First-principles data

4H-carborundum, nitrogen atom occupying a carbon lattice site complexed with a magnesium atom occupying a silicon lattice site, 4H polytype, charge +1, spin 1, on the hexagonal site of C and the quasi-cubic site of Si, about Cs symmetry, nucleus: Si with 4 C at 1.87 to 1.90 Å, 1.87 Å from the atom with the most spin, mean of 2 alike / r2SCAN on HSE06 geometries (remark: the isotropic part lacks core polarization) / Fermi-contact hyperfine coupling a for silicon-29 10.9 MHz / A_dip(²⁹Si) (A∥ = A_iso + 2A_dip) -0.67 MHz
reactant complex of the gas-phase protolysis Ir(acac)(cod) + (CH3)2NNH2 → Ir(CH3N(CH3)NH)(cod) + Hacac, singlet; Hacac: acetylacetone (enol), acac: acetylacetonate, cod: 1,5-cyclooctadiene / ωB97M-V//ωB97X-D3(BJ) (remark: not checked against measurements) / relative enthalpy at 298 K (vs. separated reactants) -28.6 kJ mol⁻¹
an N vacancy with added F near the interface of Si3N4 on Si(001), 2.1 Å into the amorphous Si3N4 from interface 1 / HSE06 (remark: one site in one model; shallow levels aren't counted; includes a wider rearrangement of the stack; the defect moves or rebonds away from this site) / most stable charge state over the full Si bandgap 0.00 e
fluorinated anatase TiO2(101), with 10.3 F per nm², reaction Ti* + 4 F* + 3 SiI4(g) → Ti vacancy + TiFI3(g) + 3 SiFI3(g) at a top Ti atom (originally bonded to 4 O and 2 F), 1.16 nm² cell / ωB97M-V//r2SCAN+rVV10 (remark: r2SCAN+rVV10 missed its lab check on which materials etch) / net reaction energy per atom removed 3.00 eV
hydroxylated monoclinic HfO2(001), with 7.6 bridging OH per nm², adsorbed product of the step O-H* + Ta(NMe2)5 → O-Ta(NMe2)4* + HNMe2, coverage 0.95 per nm² / r2SCAN on r2SCAN+rVV10 geometries (remark: the product may have lower forms) / change in vacuum level on adsorption (after minus before) -0.75 eV
ScCp2Cl adsorbed on Al/Sc-terminated Al3Sc(111) precovered with 6.9 CH3 per nm², 2.03 nm² surface supercell / r2SCAN+rVV10//rev-vdW-DF2 (remark: the same calculation in rev-vdW-DF2 missed its lab check on clean surfaces) / ΔE_ads (negative for stable adsorption) -0.84 eV
ordered Hf0.5Zr0.5O2 (#7), nitrogen atom occupying an oxygen lattice site complexed with a nitrogen atom occupying an oxygen lattice site, polar orthorhombic phase, Hf and Zr in alternate (001) planes, charge -1, spin 1/2, on the O site with 2 Hf and 1 Zr at a mean 2.11 Å and the O site with 2 Hf and 2 Zr at a mean 2.19 Å, about C1 symmetry, nucleus: Zr with 5 O at 2.06 to 2.29 Å and 2 N at 2.09 to 2.21 Å, 2.21 Å from the atom with the most spin / DD-PBE0 on HSE06 geometries (remark: this charge is never the stable one; the isotropic part lacks core polarization) / ⁹¹Zr dipolar hyperfine term T (A∥ = a_iso + 2T) -0.22 MHz
gaseous Co(CO)2(NO)(NCMe), name: (acetonitrile)dicarbonyl(nitrosyl)cobalt / binary-encounter-Bethe (BEB) theory on G0W0 levels//ωB97X-D3(BJ) (remark: not checked against measurements; spin-contaminated) / Maxwellian-averaged ionization rate coefficient at an electron temperature of 2 eV 8.5e-16 m³/s / Maxwellian-averaged ionization rate coefficient at an electron temperature of 3 eV 4.8e-15 m³/s / Maxwellian-averaged ionization rate coefficient at an electron temperature of 5 eV 2.5e-14 m³/s / Maxwellian-averaged ionization rate coefficient at an electron temperature of 10 eV 1.3e-13 m³/s